Relaxed structures from a DFT study of WCl5 adsorbed on bare Pt(111)

They can include metastable forms and reference structures, such as a clean host or a free molecule. Learned potentials proposed many of the starting structures, and made any amorphous part.

A slab (Cl5Pt64W, net moment 0.8 μB), relaxed in r2SCAN+rVV10 with the first 32 atoms held:
70
Lattice="11.1024 0 0 -5.5512 9.615 0 0 0 28" pbc="T T F"
Pt 0 1.603 5
Pt 2.776 1.603 5
Pt 5.551 1.603 5
Pt 8.327 1.603 5
Pt -1.388 4.006 5
Pt 1.388 4.006 5
Pt 4.163 4.006 5
Pt 6.939 4.006 5
Pt -2.776 6.41 5
Pt 0 6.41 5
Pt 2.776 6.41 5
Pt 5.551 6.41 5
Pt -4.163 8.814 5
Pt -1.388 8.814 5
Pt 1.388 8.814 5
Pt 4.163 8.814 5
Pt 1.388 0.801 7.266
Pt 4.163 0.801 7.266
Pt 6.939 0.801 7.266
Pt 9.715 0.801 7.266
Pt 0 3.205 7.266
Pt 2.776 3.205 7.266
Pt 5.551 3.205 7.266
Pt 8.327 3.205 7.266
Pt -1.388 5.609 7.266
Pt 1.388 5.609 7.266
Pt 4.163 5.609 7.266
Pt 6.939 5.609 7.266
Pt -2.776 8.012 7.266
Pt 0 8.012 7.266
Pt 2.776 8.012 7.266
Pt 5.551 8.012 7.266
Pt 2.781 0.008 9.487
Pt 5.57 0.01 9.497
Pt -1.375 2.408 9.486
Pt 1.391 2.412 9.49
Pt 4.17 2.414 9.491
Pt 6.962 2.415 9.5
Pt -2.756 4.833 9.537
Pt 0.018 4.839 9.528
Pt 2.789 4.822 9.519
Pt 5.57 4.819 9.506
Pt -4.126 7.211 9.537
Pt -1.361 7.213 9.525
Pt 4.159 7.203 9.538
Pt 5.552 9.606 9.488
Pt 1.397 7.215 9.562
Pt 2.765 9.598 9.556
Pt -1.395 8.892 11.728
Pt 0.033 1.597 11.784
Pt 2.803 1.629 11.786
Pt 8.373 1.635 11.796
Pt 5.573 1.659 11.767
Pt -1.36 3.965 11.771
Pt 1.427 3.968 11.767
Pt 4.223 4.004 11.782
Pt 6.973 4.013 11.795
Pt 5.615 6.426 11.799
Pt 4.237 8.845 11.804
Pt -4.142 8.853 11.792
Pt -2.725 6.441 11.887
Pt 0.036 6.417 11.897
Pt 2.882 6.408 11.871
Pt 1.433 8.893 11.855
Cl 0.791 8.774 14.146
Cl -2.174 6.575 14.233
Cl 2.682 6.107 14.323
W 0.309 6.317 14.28
Cl 0.057 4.046 14.584
Cl 0.081 6.832 16.508

A slab (Cl5Pt64W), relaxed in rev-vdW-DF2 with the first 32 atoms held:
70
Lattice="11.1835 0 0 -5.5917 9.6852 0 0 0 28.2044" pbc="T T F"
Pt 0 1.615 5.037
Pt 2.796 1.615 5.037
Pt 5.591 1.615 5.037
Pt 8.388 1.615 5.037
Pt -1.398 4.035 5.037
Pt 1.398 4.035 5.037
Pt 4.193 4.035 5.037
Pt 6.99 4.035 5.037
Pt -2.796 6.457 5.037
Pt 0 6.457 5.037
Pt 2.796 6.457 5.037
Pt 5.592 6.457 5.037
Pt -4.193 8.878 5.037
Pt -1.398 8.878 5.037
Pt 1.398 8.878 5.037
Pt 4.193 8.878 5.037
Pt 1.398 0.807 7.319
Pt 4.193 0.807 7.319
Pt 6.99 0.807 7.319
Pt 9.786 0.807 7.319
Pt 0 3.228 7.319
Pt 2.796 3.228 7.319
Pt 5.592 3.228 7.319
Pt 8.388 3.228 7.319
Pt -1.398 5.65 7.319
Pt 1.398 5.65 7.319
Pt 4.193 5.65 7.319
Pt 6.99 5.65 7.319
Pt -2.796 8.07 7.319
Pt 0 8.07 7.319
Pt 2.796 8.07 7.319
Pt 5.592 8.07 7.319
Pt 2.797 0.003 9.55
Pt 4.192 2.418 9.55
Pt 1.389 2.426 9.551
Pt 7.006 2.406 9.583
Pt 9.766 2.407 9.621
Pt -2.789 4.838 9.574
Pt 5.596 4.834 9.556
Pt 0.002 4.867 9.621
Pt 2.803 4.865 9.599
Pt 1.427 7.247 9.615
Pt -4.184 7.263 9.557
Pt -1.377 7.257 9.583
Pt 4.192 7.265 9.62
Pt 0.029 9.668 9.574
Pt 2.825 9.668 9.615
Pt 5.575 9.667 9.599
Pt 5.557 1.617 11.839
Pt 4.223 4 11.85
Pt 5.658 6.418 11.839
Pt -4.149 8.87 11.85
Pt -1.418 8.906 11.84
Pt 0.042 1.625 11.867
Pt 2.797 1.613 11.868
Pt -1.391 4.031 11.888
Pt 1.41 3.993 11.867
Pt 6.992 4.041 11.865
Pt -2.8 6.451 11.866
Pt 1.356 8.902 11.892
Pt 8.384 1.658 11.953
Pt -0.04 6.437 11.953
Pt 2.807 6.419 12.01
Pt 4.232 8.887 12.01
W 2.475 8.256 14.051
Cl 7.941 1.072 14.246
Cl 0.246 7.114 14.246
Cl 3.204 6.003 14.446
Cl 4.791 8.751 14.446
Cl 2.043 8.505 16.326

A slab (Cl5Pt64W), relaxed in vdW-DF2 with the first 32 atoms held:
70
Lattice="11.6431 0 0 -5.8215 10.0832 0 0 0 29.3636" pbc="T T F"
Pt 0 1.681 5.243
Pt 2.911 1.681 5.243
Pt 5.821 1.681 5.243
Pt 8.732 1.681 5.243
Pt -1.456 4.201 5.243
Pt 1.456 4.201 5.243
Pt 4.366 4.201 5.243
Pt 7.277 4.201 5.243
Pt -2.911 6.722 5.243
Pt 0 6.722 5.243
Pt 2.911 6.722 5.243
Pt 5.821 6.722 5.243
Pt -4.366 9.243 5.243
Pt -1.456 9.243 5.243
Pt 1.456 9.243 5.243
Pt 4.366 9.243 5.243
Pt 1.456 0.84 7.62
Pt 4.366 0.84 7.62
Pt 7.277 0.84 7.62
Pt 10.188 0.84 7.62
Pt 0 3.361 7.62
Pt 2.911 3.361 7.62
Pt 5.821 3.361 7.62
Pt 8.732 3.361 7.62
Pt -1.456 5.882 7.62
Pt 1.456 5.882 7.62
Pt 4.366 5.882 7.62
Pt 7.277 5.882 7.62
Pt -2.911 8.402 7.62
Pt 0 8.402 7.62
Pt 2.911 8.402 7.62
Pt 5.821 8.402 7.62
Pt 2.879 0.006 9.944
Pt 1.444 2.527 9.942
Pt 4.344 2.545 9.944
Pt 10.178 2.51 9.942
Pt 0.004 5.055 9.942
Pt 7.272 2.531 9.967
Pt 5.842 5.038 10.032
Pt 8.719 5.049 10.001
Pt 2.918 5.114 9.986
Pt -4.353 7.546 10.032
Pt -1.467 7.561 9.967
Pt 4.329 7.584 9.991
Pt 5.763 10.04 9.986
Pt 0.033 10.064 9.982
Pt 8.715 0.032 10.062
Pt 1.419 7.561 10.062
Pt -1.353 4.142 12.218
Pt -0.001 1.663 12.347
Pt 5.706 1.685 12.305
Pt 1.469 4.21 12.347
Pt -1.518 9.34 12.305
Pt 8.682 1.628 12.39
Pt 2.854 1.713 12.376
Pt 4.244 4.232 12.399
Pt 7.071 4.264 12.398
Pt 0.02 6.791 12.39
Pt 5.729 6.775 12.407
Pt -3.069 6.869 12.398
Pt -4.454 9.332 12.4
Pt 2.892 6.741 12.577
Pt 4.34 9.25 12.577
Pt 1.404 9.272 12.58
Cl 8.189 3.146 14.376
Cl -1.541 6.459 14.376
W 2.864 8.43 14.594
Cl 2.829 6.461 15.831
Cl 1.142 9.423 15.809
Cl 4.551 9.444 15.831
